| Compound | Symmetry | System | Functional | Calculated electronic band gap [eV] |
|---|---|---|---|---|
| CsCdClI2 | Pmmm | - | HSE06@PBE | 2.52 |
| GePb2Sn | No. 115 | - | LAK | 0.00 |
| BiGaIn2S6 | No. 146 | - | HSE06@PBE | 1.62 |
| AlCl2CrO2 | No. 25 | +1.5% uniaxial strain along [010] | HSE06 | 3.73 |
| NbS4W | No. 187 | on the lattice of WVS4 | PBE+D3(BJ) | 0.00 |
| SiSn | No. 216 | - | r2SCAN | 0.76 |
| C2HfSi | No. 160 | - | PBE | 1.26 |
| BaMgAsF | P4/nmm | - | vdW-DF-cx | 1.73 |